Compound & Space group & Method & Remark & Formation energy [eV/atom] \\
\hline
Hf2TeSH2Br2 & Pm & DFT-LDA & doubtful: it includes the strain energy of another functional's geometry & -1.3 \\
LiVPt2 & P4/mmm & RPA@r2SCAN & doubtful: it includes the strain energy of another functional's geometry & -0.6 \\
Ni$_3$Au$_2$AgIn$_2$ & Amm2 & r²SCAN & - & 0.0 \\
In$_3$GaAs$_2$Sb$_2$ & Pmm2 & r²SCAN & - & -0.3 \\